| Compound | Symmetry | Case | Theory | Remark | Result |
|---|---|---|---|---|---|
| amorphous In-Ga-Zn-O (In:Ga:Zn = 1:1:2) | - | O atom (bonded to 1 In, 1 Ga and 1 Zn; to 1 In, 1 Ga and 2 Zn without the defect; 2.84 Å from the defect) at an O vacancy (charge +2; the missing O was bonded to 1 In and 3 Zn; nearest metals In at 2.1 Å, Zn at 2.3 Å, Zn at 2.5 Å, Zn at 2.8 Å and Ga at 3.4 Å) | r2SCAN meta-GGA | not checked against measurements; a learned potential made the glass; without the cell's charged background, about 0.2 eV higher per unit of positive charge; with the core hole its sign may differ | O 1s BE shift (initial state only) vs. mean O BE of the defect-free film 0.10 eV; initial-state O 1s core-level shift (CLS) from the same atom's binding energy in the pristine structure -0.03 eV |
| Gd-doped monoclinic HfO₂ (P21/c) with Gd on 6.25% of cation sites and charge-compensating vacancies on 1.56% of O sites | - | epitaxially strained to the (001) plane of the polar phase at -2% biaxial strain, in its own lowest-energy orientation, single Hf₃₀Gd₂O₆₃ SQS | r2SCAN+rVV10 | - | ECN of Gd 6.7; d_mean(Gd), bond length 2.267 angstrom; ECN of Hf 6.5; d_mean(Hf), bond length 2.104 angstrom; ECN of O 3.4; d_mean(O), bond length 2.110 angstrom |
| a stack of monoclinic ZrO2(010) between TiN(001) electrodes | - | interface 1 | GGA-PBEsol | one small model of the interface; the same calculation in HSE06 failed its lab check on electron barriers | Φ_B,p at the metal/oxide interface 3.27 eV |
| methylated amorphous SiO₂ with 2.8 Si-CH₃/nm² and 1.4 OH/nm² (model of SiOCH) | - | reaction CF3C2H4SH → C3H4F3S* + H* (by S-H scission, opening one of the surface's Si-O bonds), at a gas pressure of 10 Pa, in a 1.45 nm² simulation cell | transition-state theory on rev-vdW-DF2//r2SCAN+rVV10 | this method missed its lab check on sticking probabilities; one patch of a glass that a learned potential made; the product can fall back, so it assumes a further step that takes 1 s; the slab may have a lower form; with estimated vibrations | log10(r_net / s⁻¹) per site at 150 °C, competing reactions neglected -19.8; log10(r_net / s⁻¹) per site at 250 °C, competing reactions neglected -18.8; log10(r_net / s⁻¹) per site at 350 °C, competing reactions neglected -18.1; log10(r_net / s⁻¹) per site at 450 °C, competing reactions neglected -17.6 |
| wurtzite AlN with In on 8.33% of the cation sites and La on 8.33% of the cation sites | - | stress-free, one quasi-random Al40In4La4N48 cell | r2SCAN+rVV10 | - | density (ρ) 4.174 g/cm³; effective frequency of polar phonons polarised perpendicular to c 569 cm⁻¹; effective frequency of polar phonons polarized along c 522 cm⁻¹ |
| Si₂N₂O in non-crystalline form | - | one Ar atom, min.-energy site, 1 cell, d(center–nearest atom) = 2.65 Å in pristine glass, min. contact d(Ar···N) = 2.79 Å | r2SCAN on r2SCAN+rVV10 geometries | not checked against measurements; a learned potential made the glass; bonds of the glass change; counted from a lower form of the glass | solution energy E_sol (gas-phase reference, negative = bound) 0.57 eV |
| wet-etch reaction in which aqueous HF₂⁻ breaks the Ge-Ge bond of germanium modeled as a GeH(OH)₂-GeH₃ cluster | - | 3 added explicit waters, c(etchant) = 1 mol/L, along the associative path | LC-ωPBE-D3(BJ)/SMD//B3LYP-D4 | this method missed its lab check | Gibbs free energy of the reactant complex relative to the separated reactants at 25 °C 25.2 kJ/mol; ΔG of TS1 for Ge-F bond formation at 25 °C with respect to the separate reactants 46.0 kJ/mol; free energy of intermediate 1 (adduct) at 25 °C with respect to the separated reactants 41.0 kJ/mol; free energy of the second transition state (Ge–Ge bond breaking) with respect to the isolated reactants at 25 °C 142.3 kJ/mol; Gibbs free energy change at 25 °C from the separated reactants to the second intermediate, with the bond broken and a new group bonded to the central atom 135.6 kJ/mol; Gibbs free energy of TS3 (2 H transfers) relative to the separated reactants at 25 °C 132.9 kJ/mol |
| the gas-phase dissociative ionization e⁻ + 4-NCC6H4NH2 → C7H4N (SMILES N#Cc1cc[c]cc1) + NH2⁺ + 2 e⁻ | - | parent molecule: 4-aminobenzonitrile | B2GP-PLYP-D3(BJ)//ωB97X-D3(BJ) | this method's mean absolute error is over its lab check's limit | thermodynamic threshold energy at 0 K 15.61 eV |
| amorphous Si₃N₄ film surface with NH₂ and NH site densities of 4.3 and 4.3 nm⁻², respectively | - | 1,2,4-triazole adsorbed, at a gas pressure of 10 Pa, in a 1.16 nm² simulation cell | transition-state theory on ωB97M-V//r2SCAN+rVV10 | not checked against measurements; one patch of a glass that a learned potential made; the slab has a lower form | log10(θ) at adsorption-desorption equilibrium for the intact molecule, 250 °C, reactions ignored -3.0 |
| free-standing ZrO₂ slab (parent phase: cubic Fm-3m, orientation: (111), cation layers: 5) | - | at -3% biaxial strain, bare, held to its symmetry | one-shot HSE06 on r2SCAN+rVV10 orbitals and geometries | this method missed its lab check; keeps its phase only while its symmetry is held; the k-mesh can miss a band edge | ionisation potential from the bulk valence band maximum averaged over the two faces 8.17 eV |
| Pca2₁ Hf₀.₅Zr₀.₅O₂ with 12.5% Y on cation sites, compensated by vacancies on 3.12% of O sites | - | film orientation (001), biaxial strain 0%, alloy model: one Hf₁₄Zr₁₄Y₄O₆₂ SQS, domain state: single, tensor axes: 1 = long axis, 3 = P direction from the fluorite reference | DFT-LDA | not checked against measurements | C11 358 GPa; C22 392 GPa; C33 395 GPa; C23 142 GPa; C13 134 GPa; C12 159 GPa |
| Sn in place of one Al atom in the top plane of the Al-terminated Al3Ti(110) surface | - | - | rev-vdW-DF2 | this method missed its lab check on pure metals | E_sub (Sn replacing Al, solid α-Sn and solid Al references) -0.40 eV; energy of segregation from the corresponding site 5.4 Å deep to this site (negative if favorable) -0.77 eV |
| *SiBrCH₃ → *CH₃ + *SiBr on the Si-terminated (112) facet of tetragonal-phase WSi₂ | - | - | harmonic transition-state theory on r2SCAN+rVV10//rev-vdW-DF2 | the same calculation in rev-vdW-DF2 missed its lab check on barriers; a much lower path may exist | log10 k_f(200 °C) in s⁻¹ -1.7; log10 k_f(300 °C) in s⁻¹ 0.8; log10 k_f(400 °C) in s⁻¹ 2.5; log10 of the reverse rate constant in s⁻¹ at 300 °C, per site at unit coverages -0.9 |
| one Hf atom on free-standing pristine monolayer 1T-SnS2 | - | at the transition state for passing through | r2SCAN+rVV10 | - | distance of the atom from the monolayer mid-plane 0.61 angstrom; Hf Bader charge 1.98 e; Hf magnetic moment (Hirshfeld) 0.00 μ_B; net spin magnetization 0 μ_B; closest Hf–S distance 2.40 angstrom; closest Hf–Sn distance 2.76 angstrom |
| gas-phase reaction ScBr3 → ScBr2 + Br | - | - | ωB97M(2)//PBE0-D3(BJ) | not checked against measurements | ΔH_rxn at 298 K 426.7 kJ/mol |
| gas-phase dissociative ionization e⁻ + IrCp(cod) → IrCp + cod⁺ + 2 e⁻ | - | cod: 1,5-cyclooctadiene | PBE0-D3(BJ)//ωB97X-D3(BJ) | not checked against measurements | thermodynamic threshold energy at 0 K 13.66 eV |
| amorphous Al₂O₃ bearing 7.2 OH groups per square nanometer | - | Al atom (bonded to O and 2 C, and to O of the surface) of intact adsorbed AlMe2(OiPr), θ = 0.90 nm⁻² | HSE06 ΔSCF on r2SCAN+rVV10 geometries | its lab check passed, but had no case like this; one small patch, and a learned potential made the glass; the surface is metastable, as it has a lower form; its calibration, in a metal, may not carry over; a bond of the surface opens | aluminum 2p3/2 ionisation energy referred to the adsorbate-free surface's vacuum level after calibration against a single measured line 78.58 eV |
| the reaction Hf(NH)Cl4* → Hf(NH)Cl3* + Cl* on Hf/N-terminated HfN(100) | - | - | rev-vdW-DF2 | this method missed its lab check; the program warned about an electronic state; the barrier may be too low, as DFT didn't follow the whole path | activation energy from the adsorbed reactant 0.53 eV |
| bare Ag(111) | - | ordered monolayer of the carboxylic acid C13H26O2 (R-COOH → RCOO* + ½ H2, R = dodecyl) | rev-vdW-DF2 | this kind of calculation missed its lab check | most stable coverage by energy per molecule (among 3.97, 4.63 and 5.56) 5.56 molecules/nm² |
| F⁻-induced Si–Si bond scission in the silicon model cluster SiH₂(SiH₃)–SiH₃ in water | - | 3 added explicit waters, c(etchant) = 1 mol/L, along the associative path | B3LYP-D4/C-PCM | this method missed its lab check; rough, as its top isn't a saddle | free energy difference at 25 °C between the two points that fix the ωB97M-V barrier (upper minus lower) 124.5 kJ/mol |
| diamond-cubic Ge | Fd-3m | Al on Ge's site next to C on Ge's site, at the measured lattice, charge -1, atom: C with 1 Al at 2.06 Å and 3 Ge at 2.08 Å, part of the defect | PBEsol ΔSCF on r2SCAN geometries | such values missed their lab check; one k-point can split like atoms by about 0.3 eV; less sure, as charge may have moved towards the hole | C 1s binding energy minus that of carbon substituting for germanium in charge state 0 -0.64 eV |
| Cl-covered Si(001)-2×1 with rebonded SB steps | - | reaction H2(g) + Cl* → H* + HCl(g) (exchange with a surface group; the two bonds swap partners) at a surface Si atom that is rebonded to a step, 4.73 nm² cell | r2SCAN+rVV10 | not checked against measurements | adsorption energy before reaction (negative if bound) -0.09 eV; reaction energy after desorption of the gaseous product, relative to the separated reactants 0.77 eV; reaction energy ΔE, separated reactants → adsorbed products (before desorption) 0.84 eV |
| B interstitial at the coincidence-lattice interface between Al₃Sc(111) and N-terminated TiN(111) | - | Γ = 1/0.87 atoms/nm², 1:4 interface supercell, twisted by 0°, TiN lattice strained -3.4% and -3.4% | GGA-PBEsol | the same calculation in r2SCAN missed its lab check; an idealized interface, with no sites tried inside the TiN; the conductor would break within itself first | Rice-Wang change in work of separation per solute atom, solute on the TiN fracture surface (negative if embrittling) -4.66 eV |
| gas-phase reaction SnMe3(nBu) → SnMe3 + nBu | - | - | PBE0-D3(BJ) | - | BDE_298 266.7 kJ/mol; ΔS_rxn at 298 K and 1 bar 188 J/(mol K) |
| the Si-rich antiphase boundary on (1 1 1) with displacement vector 1/2[1 0 0] in fluorite NiSi2 | - | - | r2SCAN meta-GGA | not checked against measurements | APB energy, Si-rich limit (μ_Si of elemental Si) 1.001 J m-2 |
| Al/Ru-terminated RuAl(110) with one outermost Al atom replaced by W | - | - | BEEF-vdW on rescaled rev-vdW-DF2 geometries | the same calculation in rev-vdW-DF2 missed its lab check on pure metals | E_f(W_Al) with respect to solid W and Al 1.08 eV; energy of segregation from the corresponding site 4.2 Å deep to this site (negative if favorable) 0.69 eV |
| the gas-phase reaction AlCl2(hmds) → AlCl2 + hmds | - | hmds: bis(trimethylsilyl)amido | a collision-limit estimate on ωB97M-V//PBE0-D3(BJ) | not checked against measurements | upper bound on log10(k∞/s⁻¹) at 200 °C -32.4; upper bound on log10(k∞/s⁻¹) at 300 °C -23.2; upper bound on log10(k∞/s⁻¹) at 400 °C -16.7 |
| Rh | Fm3̄m | vacancy-mediated Rh self-diffusion jump, jump distance 2.69 Å, fractional displacement (0, 0.5, 0.5) | PBEsol + a wind-force scattering model | the same calculation in r2SCAN missed its lab check; the calculated sign isn't robust; its sign is often wrong in transition metals | electron-wind coefficient K = Z*_wind ρ for current along the jump (negative for a push along the electron flow) -10 μΩ cm |
| gas-phase dissociation Zr(OMe)3(SMe)⁺ → Zr(OMe)2(SMe) + OCH3⁺ (rearranged) | - | - | ωB97M-V//ωB97X-D3(BJ) | not checked against measurements | energy change on dissociation at 0 K 4.15 eV |
| 3-hexyne adsorbed on Mo(110), with half a layer of O in threefold hollows (2×1) | - | molecularly adsorbed at 0.89 per nm² | r2SCAN+rVV10 | a bond of the surface opens | net Bader charge of the adsorbate -0.89 e; adsorption-induced work function change -0.61 eV |
| dissociative electron attachment to gas-phase TaHF₂ yielding F⁻ and TaHF | - | - | PBE0-D3(BJ)//ωB97X-D3(BJ) | not checked against measurements; a ground state's spin is unsure | thermodynamic threshold energy at 0 K 3.57 eV |
| H_i in a-In-Ga-Zn-O (In:Ga:Zn = 10:1:1) | - | 177-atom model no. 5 | r2SCAN meta-GGA | a learned potential made the glass; not checked against measurements | average site energy over all O sites, referenced to the lowest-energy configuration found, q = +1 0.83 eV; SD of the energy over all O sites, q = +1 0.40 eV |